Computed values

r2SCAN+rVV10 predicts that Ho10SbTe11 (space group P-1) (no spin) has a density of 7.88 g/cm³ and a states at Fermi level of 0.332 per eV per atom.
r²SCAN predicts that Ga₂Sc (space group Cmmm, no. 65) has a shear modulus of 60 GPa and a Young's modulus of 145 GPa.
r²SCAN gives the (0001) surface of Hf9W4B (space group P63/mmc) a work function of 3.46 eV.
r²SCAN gives the (113) surface of ZrCuSiAs (space group P4/nmm) a surface energy of 1.52 J/m².
HSE predicts that In₇Ag₁₆B₈AsS₃₂ (space group I4̄, no. 82) has a calculated band gap with spin-orbit coupling of 1.73 eV, a density of 4.75 g/cm³ and an energy above competing phases of 51 meV/atom.
GGA-PBEsol predicts that Co₂Zr (space group Fd3̄m, no. 227) has a shear modulus of 101 GPa and a Young's modulus of 260 GPa.
the study of doping limits (r2SCAN+rVV10, against HSE06's band edges) gives Ga₃SiCN₃ (space group P3m1, no. 156) a p-type doping limit above the valence-band top of 1.98 eV and a n-type doping limit below the conduction-band bottom of 1.08 eV.
r²SCAN gives the (101) Pd₄Se surface (space group P4̄2₁c, no. 114) a surface energy of 1.21 J/m².
r²SCAN predicts that Zn₅CuZr (space group Pnma, no. 62) has a net moment of 0.00 μB per atom.
r²SCAN predicts that CuLuO₃ (space group Pnma, no. 62) has an energy of formation of -2.24 eV per atom.
r2SCAN+rVV10 gives the (001) SbPS₄ surface (space group P1̄, no. 2) (another cut) a surface energy of 0.12 J/m².
r2SCAN+rVV10 gives HgAg₆SiSe₆ (space group Pmn2₁, no. 31) a bulk modulus of 45 GPa.
r²SCAN gives the (0001) Hf₃C₂O surface (space group P3̄m1, no. 164) (slab: large) an adsorption energy of F by r2SCAN of -3.169 eV.
r2SCAN+rVV10 gives PaOBr3 (space group C2/m) a depth of the self-trapped hole's level of 1.41 eV and a hole self-trapping energy of 0.415 eV.
r2SCANh predicts that InBi₃Si₆O₁₈ (space group P3, no. 143) has a net moment of 0.00 μB per atom.
r2SCAN+rVV10 gives the (011̄2) Mg₄Bi₂O₉ surface (space group P3̄c1, no. 165) a semilocal ionisation energy of 6.84 eV and a semilocal electron affinity of 4.97 eV.
r²SCAN gives the (11-22) surface of Cu2HfGa (space group P63/mmc) a surface energy of 2.03 J/m².
r2SCAN+rVV10 gives AsO2 (space group Pnma) a density of 4.24 g/cm³, an energy above competing phases of 41 meV/atom and a cohesive energy of 4.16 eV/atom.
r²SCAN gives the (001) surface of Hf4TiN4 (space group I4/m) (remark: on (001), O next to Hf, H to N) an energy of H2O's fragments side by side in r2SCAN of -0.52 eV.
r²SCAN gives NbZrN (space group P4/nmm, no. 129) a shear modulus of 105 GPa and a Young's modulus of 271 GPa.
r2SCAN+rVV10 predicts that Zr₄Sb₃ (space group I4̄3d, no. 220) has a net moment of 0.00 μB per atom.
r²SCAN gives Al₃Ta₂C₄ (space group P6₃/mmc, no. 194) a density of 8.13 g/cm³, a cohesive energy of 6.70 eV/atom and a states at Fermi level of 0.127 per eV per atom.
G0W0 from r2SCAN (with r2SCAN's spin-orbit coupling added) predicts that Zn₂Cd₂TeSe₃ (space group C2, no. 5) has a calculated least direct gap by G0W0 with spin-orbit coupling of 1.79 eV and a calculated excess of the least direct gap over the band gap by G0W0 with spin-orbit coupling of 0.00 eV.
r2SCAN+rVV10 predicts that Ac(CN2)Cl (space group P21/m) has a net moment of 0.00 μB per atom.
r²SCAN gives Al₅Ni₂La (space group Immm, no. 71) a bulk modulus of 102 GPa.
r²SCAN gives ScLa₃O₆ (space group R3̄, no. 148) an energy of formation of -3.73 eV per atom.
r²SCAN predicts that CuMo₂P (space group C2/m, no. 12) has a density of 8.89 g/cm³, an energy above competing phases of 124 meV/atom, a cohesive energy of 4.87 eV/atom and a states at Fermi level of 0.66 per eV per atom.
r²SCAN gives Zn₄Pd₄Ti₃ (space group Immm, no. 71) a largest atomic moment of 0.43 μB, a magnetisation of 0.00 T, a size of the spin polarisation at Fermi level of 0.00 % and a lead of parallel spins over the best other order of -7 meV per magnetic atom.
r2SCAN+rVV10 gives the (102̄) Bi₃LaTe₆ surface (space group P2₁/m, no. 11) (remark: perhaps lowered by a distortion) a surface energy of 0.38 J/m².
r²SCAN predicts that Li3BaGe2 (space group C2/m) has a density of 3.97 g/cm³, an energy above competing phases of 50 meV/atom, a cohesive energy of 2.87 eV/atom and a states at Fermi level of 0.28 per eV per atom.
r2SCAN+U predicts that MnCoBi₂O₆ (space group C2/c, no. 15) has a shear modulus of 64 GPa and a Young's modulus of 165 GPa.
r²SCAN predicts that Al₃AuNb₂ (space group P6₃/mmc, no. 194) has an energy of formation of -0.52 eV per atom.